{"compound": "PaBr4", "space_group": "I41/amd", "method": "r2SCAN+rVV10", "elastic constant (C11) [GPa]": 102, "elastic constant (C12) [GPa]": 14.7, "elastic constant (C13) [GPa]": 19.0, "elastic constant (C33) [GPa]": 40.5, "elastic constant (C44) [GPa]": 15.0, "elastic constant (C66) [GPa]": 12.9}
{"compound": "TiGeTe4", "space_group": "Cmc21, no. 36", "method": "r2SCAN+rVV10", "elastic constant (C44) [GPa]": 20.0, "elastic constant (C55) [GPa]": 24.2, "elastic constant (C66) [GPa]": 13.8}
{"compound": "TaNbC2", "space_group": "R-3m, no. 166", "method": "r²SCAN", "elastic constant (C11) [GPa]": 611, "elastic constant (C12) [GPa]": 166, "elastic constant (C13) [GPa]": 199, "elastic constant (C33) [GPa]": 575, "elastic constant (C44) [GPa]": 256, "elastic constant (C14) [GPa]": 49.2}
{"compound": "Ca2NbMoO6", "space_group": "P21/c, no. 14", "method": "r2SCAN+U", "elastic constant (C44) [GPa]": 85.2, "elastic constant (C55) [GPa]": 70.9, "elastic constant (C66) [GPa]": 111, "elastic constant (C15) [GPa]": 4.1, "elastic constant (C25) [GPa]": 10.0, "elastic constant (C35) [GPa]": -20.4}
{"compound": "Y3CuO6", "space_group": "P-1, no. 2", "method": "r²SCAN", "elastic constant (C11) [GPa]": 241, "elastic constant (C12) [GPa]": 101, "elastic constant (C13) [GPa]": 124, "elastic constant (C22) [GPa]": 348, "elastic constant (C23) [GPa]": 78.1, "elastic constant (C33) [GPa]": 202}
{"compound": "Ta2Ru5AlB2", "space_group": "P4/mbm, no. 127", "method": "r²SCAN", "elastic constant (C11) [GPa]": 497, "elastic constant (C12) [GPa]": 193, "elastic constant (C13) [GPa]": 172, "elastic constant (C33) [GPa]": 511, "elastic constant (C44) [GPa]": 154, "elastic constant (C66) [GPa]": 177}
{"compound": "AuSnAs", "space_group": "C2, no. 5", "method": "r2SCAN+rVV10", "elastic constant (C44) [GPa]": 54.3, "elastic constant (C55) [GPa]": 45.6, "elastic constant (C66) [GPa]": 17.1, "elastic constant (C15) [GPa]": -22.0, "elastic constant (C25) [GPa]": -10.3, "elastic constant (C35) [GPa]": -46.3}
{"compound": "Y2Co2Ga", "space_group": "C2/c", "method": "r²SCAN", "elastic constant (C46) [GPa]": -1.5}